Relaxed structures from a DFT study of randomly placed W atoms on Mo sites in Mo (Im-3m); 6.0 per 100 lattice sites

They can include metastable forms, forms that only their symmetry keeps from distorting, and reference structures, such as a clean host or a free molecule. Many lattices were held, and may come from another functional. Learned potentials proposed many of the starting structures, and made any amorphous part.

A periodic cell (188 Mo and 12 W atoms), relaxed in PBEsol with the lattice free:
200
Lattice="-3.1319 -6.2439 -12.489 3.1329 -12.4751 6.2381 -14.0719 -1.5547 4.6748" pbc="T T T"
Mo -4.694 -7.804 -10.928
Mo -6.259 -9.36 -9.37
Mo -3.131 -9.363 -9.367
Mo -6.258 -6.243 -9.368
Mo -3.132 -6.242 -9.366
Mo -1.565 -14.039 -7.805
Mo -7.825 -10.921 -7.809
Mo -4.693 -10.918 -7.814
Mo -1.564 -10.921 -7.807
Mo -14.077 -7.801 -7.814
Mo -10.948 -7.801 -7.81
Mo -7.821 -7.804 -7.808
Mo -4.693 -7.797 -7.806
Mo -1.566 -7.801 -7.807
Mo -4.693 -4.68 -7.807
Mo -6.256 -15.599 -6.25
Mo -3.126 -15.599 -6.253
Mo -12.512 -12.481 -6.254
Mo -9.386 -12.478 -6.251
Mo -6.256 -12.477 -6.251
Mo -15.64 -9.356 -6.251
Mo -12.512 -9.357 -6.25
Mo -12.514 -6.24 -6.251
Mo -3.128 -12.478 -6.249
Mo -9.385 -9.36 -6.248
Mo -6.256 -9.36 -6.25
Mo -3.129 -9.359 -6.25
Mo -9.384 -6.241 -6.248
Mo -6.258 -6.24 -6.249
Mo -3.129 -6.238 -6.246
Mo -7.817 -17.159 -4.688
W -4.691 -17.16 -4.693
Mo -1.565 -17.162 -4.692
Mo -14.072 -14.037 -4.692
Mo -10.946 -14.038 -4.691
Mo -7.82 -14.036 -4.693
Mo -4.691 -14.04 -4.692
Mo -1.562 -14.039 -4.688
Mo -14.074 -10.918 -4.695
Mo -10.946 -10.915 -4.689
Mo -7.819 -10.917 -4.689
Mo -4.691 -10.919 -4.693
Mo -1.563 -10.919 -4.689
Mo -14.077 -7.798 -4.69
Mo -10.947 -7.796 -4.688
Mo -7.818 -7.8 -4.688
Mo -4.692 -7.8 -4.689
Mo -1.562 -7.801 -4.688
Mo -7.823 -4.68 -4.69
Mo -4.696 -4.68 -4.687
Mo -1.563 -4.681 -4.68
Mo -9.379 -18.716 -3.132
Mo -6.254 -18.717 -3.13
Mo -12.509 -15.595 -3.132
Mo -9.381 -15.596 -3.131
Mo -6.255 -15.595 -3.13
Mo -3.126 -15.599 -3.133
Mo 0.005 -15.601 -3.131
Mo -12.51 -12.477 -3.133
Mo -9.382 -12.478 -3.132
Mo -6.253 -12.478 -3.132
Mo -3.129 -12.476 -3.131
Mo 0.002 -12.478 -3.127
Mo -12.512 -9.357 -3.133
Mo -9.383 -9.358 -3.129
Mo -6.252 -9.359 -3.131
Mo -3.127 -9.358 -3.129
Mo 0.001 -9.359 -3.126
Mo -15.637 -6.238 -3.128
Mo -12.514 -6.238 -3.129
Mo -9.382 -6.238 -3.127
Mo -6.254 -6.238 -3.13
Mo -3.128 -6.24 -3.126
Mo -6.257 -3.119 -3.127
Mo -3.129 -3.118 -3.124
Mo -14.071 -17.155 -1.573
Mo -10.945 -17.157 -1.575
Mo -7.818 -17.155 -1.568
Mo -4.689 -17.158 -1.574
Mo -14.071 -14.035 -1.569
Mo -10.944 -14.035 -1.573
Mo -7.815 -14.034 -1.574
Mo -4.687 -14.035 -1.57
W -1.563 -14.038 -1.57
Mo -14.072 -10.916 -1.575
Mo -10.945 -10.917 -1.571
Mo -7.816 -10.918 -1.571
Mo -4.691 -10.916 -1.57
Mo -1.564 -10.916 -1.567
Mo -14.073 -7.796 -1.569
Mo -10.947 -7.798 -1.57
Mo -7.815 -7.798 -1.569
Mo -4.693 -7.799 -1.566
Mo -1.564 -7.801 -1.566
Mo -14.074 -4.678 -1.567
Mo -10.946 -4.678 -1.568
Mo -7.813 -4.677 -1.567
Mo -4.691 -4.678 -1.567
W -1.564 -4.68 -1.562
Mo -1.564 -1.561 -1.564
Mo -12.509 -18.715 -0.017
Mo -12.505 -15.594 -0.014
Mo -9.381 -15.592 -0.013
Mo -6.252 -15.594 -0.012
Mo -3.128 -15.598 -0.009
Mo 0.003 -15.596 -0.005
Mo -12.509 -12.475 -0.012
Mo -9.379 -12.472 -0.008
Mo -6.249 -12.478 -0.01
Mo -3.124 -12.475 -0.007
W 0.004 -12.476 -0.005
Mo -12.508 -9.357 -0.01
W -9.381 -9.355 -0.008
Mo -6.253 -9.358 -0.007
Mo -3.13 -9.356 -0.007
Mo 0.003 -9.358 -0.003
Mo -12.508 -6.233 -0.01
W -9.38 -6.238 -0.008
Mo -6.253 -6.236 -0.006
Mo -3.131 -6.239 -0.004
Mo 0.003 -6.244 -0.003
Mo -9.38 -3.123 -0.006
Mo -6.252 -3.116 -0.006
Mo -3.127 -3.116 -0.003
Mo 0.004 -3.118 -0.001
Mo -0.001 -0.001 0
Mo -10.941 -17.154 1.547
Mo -10.944 -14.032 1.548
Mo -7.815 -14.036 1.549
Mo -14.07 -7.797 1.55
W -7.816 -17.153 1.55
Mo -4.687 -14.034 1.552
Mo -1.562 -14.035 1.552
Mo 1.568 -14.037 1.556
Mo -10.943 -10.915 1.551
Mo -7.815 -10.92 1.553
Mo -4.688 -10.916 1.552
Mo -1.56 -10.913 1.558
Mo -10.946 -7.796 1.553
Mo -7.814 -7.797 1.554
Mo -4.69 -7.797 1.557
Mo -1.561 -7.796 1.556
Mo -14.072 -4.674 1.551
Mo -10.945 -4.675 1.554
Mo -7.813 -4.676 1.554
Mo -4.689 -4.672 1.556
W -1.561 -4.678 1.556
Mo -7.819 -1.56 1.556
Mo -4.693 -1.554 1.558
Mo -12.507 -15.594 3.107
Mo -9.383 -15.593 3.109
Mo -6.251 -15.593 3.11
Mo -12.506 -12.471 3.108
Mo -9.379 -12.476 3.114
Mo -6.25 -12.477 3.111
Mo -3.127 -12.475 3.114
Mo 0.004 -12.474 3.114
Mo -12.507 -9.355 3.112
Mo -9.378 -9.355 3.111
Mo -6.248 -9.357 3.114
Mo -3.123 -9.355 3.116
W 0.004 -9.354 3.12
Mo -12.509 -6.236 3.113
Mo -9.381 -6.235 3.113
Mo -6.252 -6.234 3.116
Mo -3.127 -6.235 3.116
Mo 0.003 -6.24 3.12
Mo -12.508 -3.114 3.115
Mo -9.379 -3.115 3.116
Mo -6.254 -3.115 3.118
Mo -10.944 -14.033 4.669
Mo -7.815 -14.034 4.672
Mo -4.688 -14.033 4.673
Mo -1.561 -14.033 4.669
Mo -10.939 -10.908 4.669
Mo -7.814 -10.915 4.672
Mo -4.689 -10.913 4.674
Mo -1.56 -10.917 4.679
Mo 1.568 -10.919 4.679
Mo -10.94 -7.793 4.673
Mo -7.812 -7.796 4.675
W -4.689 -7.795 4.676
Mo -1.563 -7.794 4.679
W -10.944 -4.675 4.675
Mo -7.819 -4.674 4.677
Mo -9.378 -15.589 6.23
Mo -12.501 -12.47 6.232
W -9.378 -12.473 6.233
Mo -6.253 -12.476 6.234
Mo -3.127 -12.475 6.235
Mo 0.005 -12.477 6.235
Mo -12.504 -9.351 6.233
Mo -9.377 -9.354 6.232
Mo -6.25 -9.355 6.237
Mo -12.506 -6.235 6.237
Mo -10.938 -14.033 7.794
Mo -7.81 -14.033 7.793
Mo -10.942 -10.91 7.795
Mo -7.812 -10.913 7.796
Mo -9.376 -12.472 9.352

A periodic cell (188 Mo and 12 W atoms), relaxed in PBEsol with the lattice free:
200
Lattice="0.0094 -6.2354 -12.4912 -12.4852 -6.2373 3.1331 -6.2509 12.4971 -6.2542" pbc="T T T"
Mo -7.802 4.7 -17.181
Mo -15.603 0.02 -15.608
Mo -12.486 3.139 -15.613
Mo -9.358 3.138 -15.618
Mo -6.24 3.137 -15.619
Mo -6.243 6.26 -15.622
Mo -10.92 -1.547 -14.05
Mo -7.8 -1.546 -14.052
Mo -4.676 -1.55 -14.057
Mo -17.168 1.584 -14.05
Mo -14.046 1.581 -14.05
Mo -10.921 1.577 -14.053
Mo -7.8 1.574 -14.054
Mo -4.679 1.57 -14.057
Mo -10.924 4.7 -14.058
Mo -7.801 4.698 -14.057
Mo -4.681 4.694 -14.058
Mo -17.167 -1.541 -14.047
Mo -14.044 -1.544 -14.049
Mo -12.479 -6.228 -12.483
W -6.238 -6.232 -12.486
Mo -3.113 -6.232 -12.487
Mo -15.604 -3.104 -12.486
Mo -12.482 -3.106 -12.486
Mo -9.36 -3.105 -12.486
Mo -6.237 -3.109 -12.489
Mo -3.114 -3.108 -12.49
Mo -15.607 0.019 -12.488
Mo -12.483 0.017 -12.494
Mo -9.36 0.014 -12.49
Mo -6.24 0.01 -12.493
Mo -3.119 0.01 -12.494
Mo -15.608 3.143 -12.492
Mo -12.485 3.141 -12.492
Mo -9.363 3.137 -12.495
Mo -6.241 3.134 -12.495
Mo -9.365 6.258 -12.499
Mo -6.243 6.256 -12.5
Mo -14.041 -7.786 -10.921
Mo -10.916 -7.791 -10.924
Mo -7.793 -7.793 -10.921
W -4.671 -7.799 -10.923
Mo -14.043 -4.666 -10.923
Mo -10.92 -4.669 -10.924
Mo -7.801 -4.668 -10.924
Mo -4.674 -4.673 -10.928
Mo -1.553 -4.672 -10.927
Mo -4.679 -1.552 -10.929
Mo -1.557 -1.55 -10.929
Mo -14.044 -1.545 -10.928
Mo -10.922 -1.546 -10.927
Mo -7.801 -1.547 -10.927
Mo -17.168 1.581 -10.929
Mo -14.045 1.579 -10.932
Mo -10.924 1.577 -10.932
Mo -7.803 1.574 -10.932
Mo -4.681 1.572 -10.934
Mo -14.048 4.702 -10.932
Mo -10.925 4.699 -10.936
Mo -7.805 4.695 -10.937
Mo -4.682 4.696 -10.935
Mo -7.804 7.818 -10.938
Mo -9.357 -9.35 -9.357
Mo -12.48 -9.347 -9.358
Mo -12.481 -6.228 -9.361
Mo -9.359 -6.231 -9.365
Mo -6.237 -6.234 -9.364
Mo -3.111 -6.235 -9.364
Mo -15.604 -3.105 -9.363
Mo -12.483 -3.107 -9.364
Mo -9.362 -3.108 -9.364
Mo -6.24 -3.11 -9.366
Mo -3.117 -3.112 -9.365
Mo -15.606 0.017 -9.367
Mo -12.485 0.016 -9.37
Mo -9.363 0.014 -9.366
Mo -6.241 0.012 -9.369
Mo -3.12 0.01 -9.371
Mo -15.608 3.141 -9.371
Mo -12.486 3.137 -9.372
Mo -9.364 3.137 -9.372
Mo -6.244 3.133 -9.373
Mo -3.12 3.131 -9.374
Mo -12.489 6.259 -9.369
Mo -9.364 6.259 -9.375
Mo -6.245 6.256 -9.375
Mo -6.249 9.38 -9.375
Mo -10.919 -7.79 -7.8
Mo -7.797 -7.794 -7.799
Mo -14.043 -4.667 -7.801
Mo -10.922 -4.669 -7.801
Mo -7.8 -4.672 -7.803
Mo -4.677 -4.673 -7.806
Mo -1.555 -4.676 -7.807
Mo -1.559 -1.553 -7.808
Mo -14.043 -1.546 -7.805
Mo -10.925 -1.547 -7.803
Mo -7.802 -1.55 -7.805
Mo -4.681 -1.55 -7.806
W -17.17 1.582 -7.807
Mo -14.048 1.578 -7.808
Mo -10.928 1.576 -7.808
Mo -7.805 1.571 -7.808
Mo -4.682 1.572 -7.808
Mo -17.171 4.7 -7.81
Mo -14.049 4.699 -7.809
Mo -10.924 4.697 -7.811
Mo -7.804 4.694 -7.811
W -4.683 4.692 -7.811
Mo -10.93 7.819 -7.812
Mo -7.809 7.816 -7.811
Mo -4.685 7.815 -7.815
Mo -9.368 9.376 -6.252
Mo -12.479 -9.352 -6.237
Mo -12.482 -6.23 -6.236
Mo -9.359 -6.232 -6.24
Mo -6.237 -6.236 -6.242
Mo -12.485 -3.108 -6.241
Mo -9.362 -3.112 -6.242
Mo -6.241 -3.114 -6.245
Mo -3.119 -3.116 -6.244
Mo 0.005 -3.117 -6.25
Mo -15.605 0.016 -6.243
Mo -12.489 0.016 -6.246
Mo -9.366 0.012 -6.243
Mo -6.242 0.01 -6.245
Mo -3.123 0.009 -6.249
Mo -15.612 3.136 -6.244
Mo -12.489 3.137 -6.249
Mo -9.364 3.134 -6.249
Mo -6.245 3.131 -6.247
Mo -3.121 3.129 -6.248
Mo -15.614 6.258 -6.248
W -12.493 6.259 -6.245
Mo -9.368 6.254 -6.249
Mo -6.248 6.254 -6.249
Mo -6.248 9.374 -6.25
Mo -10.92 -7.792 -4.678
Mo -14.045 -4.671 -4.678
Mo -10.922 -4.672 -4.677
Mo -7.798 -4.674 -4.68
Mo -4.676 -4.678 -4.683
Mo -7.802 -1.553 -4.685
Mo -4.682 -1.554 -4.683
Mo -1.56 -1.556 -4.688
Mo -14.048 -1.547 -4.681
Mo -10.928 -1.549 -4.681
Mo -14.046 1.577 -4.681
Mo -10.928 1.576 -4.686
Mo -7.805 1.572 -4.687
Mo -4.683 1.567 -4.683
Mo -1.563 1.565 -4.689
Mo -17.173 4.697 -4.68
Mo -14.052 4.694 -4.683
Mo -10.927 4.693 -4.685
Mo -7.809 4.692 -4.685
Mo -4.682 4.691 -4.691
Mo -14.058 7.819 -4.684
Mo -10.931 7.818 -4.687
Mo -7.809 7.812 -4.688
Mo -4.686 7.813 -4.69
Mo -12.482 -6.232 -3.114
Mo -9.36 -6.233 -3.118
Mo -12.487 -3.111 -3.119
Mo -9.361 -3.112 -3.12
Mo -6.238 -3.116 -3.122
W -3.119 -3.119 -3.122
Mo -15.605 0.016 -3.118
Mo -12.487 0.015 -3.12
W -9.364 0.011 -3.123
Mo -6.245 0.007 -3.121
Mo -3.12 0.003 -3.124
Mo -15.613 3.133 -3.119
Mo -12.49 3.134 -3.119
Mo -9.366 3.129 -3.122
Mo -6.245 3.133 -3.127
Mo -3.122 3.128 -3.127
Mo -9.37 6.25 -3.123
Mo -3.125 6.248 -3.128
W -12.492 6.255 -3.124
Mo -6.25 6.25 -3.126
Mo -10.922 -4.674 -1.554
Mo -7.8 -4.676 -1.558
W -10.926 -1.553 -1.556
Mo -7.806 -1.557 -1.559
Mo -4.684 -1.556 -1.558
Mo -1.559 -1.56 -1.559
Mo -14.044 -1.548 -1.555
Mo -14.049 1.574 -1.556
Mo -10.927 1.569 -1.557
Mo -7.803 1.572 -1.559
W -4.68 1.568 -1.564
Mo -1.562 1.564 -1.561
W -12.484 -6.236 0.008
Mo -12.489 -3.116 0.009
Mo -9.363 -3.116 0.008
Mo -6.244 -3.118 0.005
Mo -9.364 0.007 0.004
Mo -0.001 -0.001 0.002
W -10.925 -4.677 1.574

A periodic cell (188 Mo and 12 W atoms), relaxed in PBEsol with the lattice free:
200
Lattice="0.0002 12.4872 6.2443 -0.0004 6.2435 -12.488 -15.6238 0 -0.0005" pbc="T T T"
Mo -6.251 6.245 -12.485
Mo -14.06 7.802 -10.932
Mo -10.936 7.804 -10.928
Mo -7.814 7.802 -10.925
Mo -4.688 7.803 -10.926
Mo -1.562 7.796 -10.93
Mo -12.498 6.244 -9.366
Mo -9.375 6.241 -9.368
Mo -6.251 6.243 -9.364
Mo -3.125 6.242 -9.367
Mo -0.001 6.245 -9.367
W -15.622 9.36 -9.37
Mo -12.498 9.363 -9.367
Mo -9.376 9.364 -9.366
Mo -6.249 9.366 -9.367
Mo -3.124 9.363 -9.369
Mo -9.372 12.487 -9.362
Mo -14.063 4.686 -7.806
Mo -10.936 4.683 -7.806
Mo -7.814 4.681 -7.806
Mo -4.688 4.681 -7.801
Mo -1.564 4.688 -7.804
Mo -14.059 7.802 -7.805
Mo -10.936 7.804 -7.805
Mo -7.814 7.804 -7.806
Mo -4.688 7.803 -7.802
Mo -1.564 7.804 -7.804
Mo -14.059 10.925 -7.807
Mo -10.939 10.926 -7.806
Mo -7.811 10.926 -7.803
Mo -4.687 10.926 -7.81
W -1.566 10.925 -7.806
Mo -14.058 14.048 -7.809
Mo -10.936 14.047 -7.805
Mo -7.812 14.049 -7.804
Mo -1.563 14.048 -7.805
Mo -4.69 14.052 -7.808
W -12.501 3.122 -6.246
Mo -9.378 3.121 -6.242
Mo -6.252 3.123 -6.242
Mo 0.001 3.123 -6.245
Mo -12.496 6.242 -6.241
Mo -9.373 6.245 -6.244
W -6.251 6.243 -6.242
Mo -3.127 6.243 -6.242
Mo -0.003 6.247 -6.242
Mo -15.622 9.366 -6.244
Mo -12.496 9.363 -6.244
Mo -9.377 9.366 -6.245
Mo -6.249 9.364 -6.245
Mo -3.128 9.366 -6.242
W -15.621 12.488 -6.243
Mo -12.501 12.488 -6.248
Mo -9.375 12.486 -6.243
Mo -6.246 12.486 -6.247
Mo -3.127 12.489 -6.245
Mo -15.622 15.608 -6.246
W -12.499 15.611 -6.242
Mo -9.376 15.61 -6.244
Mo -6.251 15.61 -6.244
Mo -3.127 15.612 -6.245
Mo -14.064 4.684 -4.682
Mo -10.936 4.684 -4.681
Mo -7.816 4.681 -4.683
Mo -4.686 4.68 -4.68
Mo -1.561 4.683 -4.684
Mo -14.061 7.804 -4.682
Mo -10.936 7.805 -4.682
Mo -7.814 7.807 -4.684
Mo -4.687 7.806 -4.681
Mo -1.562 7.807 -4.684
Mo -14.057 10.924 -4.682
Mo -10.938 10.926 -4.684
Mo -7.811 10.926 -4.684
Mo -4.691 10.926 -4.687
Mo -1.563 10.928 -4.684
Mo -14.061 14.049 -4.68
Mo -10.939 14.047 -4.682
Mo -7.809 14.049 -4.684
Mo -4.688 14.05 -4.683
W -1.565 14.052 -4.68
Mo -14.062 17.172 -4.682
Mo -10.936 17.17 -4.681
Mo -7.812 17.169 -4.682
Mo -4.69 17.173 -4.682
Mo -1.564 17.169 -4.684
Mo -12.499 3.12 -3.126
Mo -9.373 3.121 -3.12
Mo -6.252 3.12 -3.121
Mo -3.123 3.121 -3.122
Mo -0.002 3.121 -3.12
Mo -12.499 6.245 -3.119
Mo -9.373 6.247 -3.121
Mo -6.251 6.244 -3.124
Mo -3.121 6.244 -3.122
Mo -0.002 6.245 -3.122
Mo -12.499 9.364 -3.122
Mo -9.374 9.368 -3.122
Mo -6.249 9.366 -3.122
Mo -3.124 9.367 -3.123
Mo 0 9.366 -3.125
Mo -15.622 12.486 -3.123
Mo -12.498 12.485 -3.121
W -9.374 12.486 -3.121
Mo -6.251 12.488 -3.122
Mo -3.13 12.487 -3.121
Mo -12.501 15.611 -3.121
Mo -9.373 15.607 -3.122
Mo -6.249 15.608 -3.123
Mo -3.127 15.611 -3.12
Mo -0.002 15.615 -3.119
Mo -14.062 1.56 -1.563
Mo -10.936 1.561 -1.563
Mo -7.813 1.559 -1.562
Mo -4.687 1.563 -1.562
Mo -1.561 1.557 -1.563
Mo -14.064 4.681 -1.563
Mo -10.933 4.682 -1.563
Mo -7.815 4.681 -1.563
W -4.687 4.684 -1.56
Mo -1.559 4.68 -1.56
Mo -14.064 7.805 -1.561
Mo -10.934 7.806 -1.561
Mo -7.813 7.807 -1.562
W -4.686 7.805 -1.563
Mo -1.56 7.807 -1.561
Mo -14.061 10.926 -1.561
Mo -10.937 10.925 -1.559
Mo -7.812 10.928 -1.559
Mo -4.689 10.923 -1.561
Mo -1.562 10.927 -1.564
Mo -14.062 14.047 -1.562
Mo -10.938 14.048 -1.56
Mo -7.811 14.049 -1.559
Mo -4.69 14.046 -1.559
Mo -1.564 14.05 -1.563
Mo -12.498 0 -0.002
Mo -9.373 0.001 0
Mo -12.497 3.12 -0.005
Mo -9.372 3.12 0
Mo -6.251 3.12 0
Mo -3.124 3.119 -0.002
Mo -0.001 3.118 0
Mo -15.622 6.244 0.001
W -12.497 6.243 -0.001
Mo -9.374 6.243 0.001
Mo -6.255 6.244 -0.001
Mo -3.12 6.244 0.001
Mo -12.5 9.366 0.003
Mo -9.372 9.366 0.002
Mo -6.25 9.366 0.002
Mo -3.124 9.366 0.001
Mo -0.001 9.367 -0.001
Mo -12.501 12.486 0.001
Mo -9.374 12.486 0
Mo -6.249 12.489 0.002
Mo -3.125 12.486 -0.001
Mo -0.001 12.486 -0.004
Mo -3.122 15.607 0
Mo -14.061 4.682 1.558
Mo -10.933 4.681 1.561
Mo -7.813 4.682 1.563
W -4.688 4.681 1.559
Mo -1.561 4.681 1.562
Mo -14.061 7.805 1.562
Mo -10.934 7.805 1.563
Mo -7.815 7.807 1.564
Mo -4.688 7.806 1.56
Mo -1.558 7.807 1.564
Mo -14.063 10.926 1.561
Mo -10.937 10.926 1.562
Mo -7.812 10.928 1.562
Mo -4.687 10.926 1.562
Mo -1.563 10.927 1.559
Mo -14.064 14.047 1.56
Mo -10.936 14.047 1.562
Mo -7.813 14.048 1.561
Mo -4.688 14.047 1.56
Mo -1.563 14.048 1.557
Mo -12.495 6.243 3.118
Mo -6.25 6.245 3.122
Mo -3.127 6.247 3.12
Mo 0 6.242 3.122
Mo -12.497 9.367 3.124
Mo -9.372 9.366 3.122
Mo -6.25 9.366 3.122
Mo -3.125 9.365 3.121
Mo -0.001 9.364 3.119
Mo -12.5 12.487 3.122
Mo -9.374 12.488 3.119
Mo -6.25 12.488 3.123
Mo -3.125 12.488 3.121
Mo -0.001 12.486 3.12
Mo -14.062 10.927 4.681
Mo -10.936 10.927 4.683
Mo -7.812 10.926 4.684
Mo -4.688 10.93 4.683
Mo -1.563 10.924 4.68
Mo -3.126 12.486 6.243
Mo -0.001 12.484 6.241
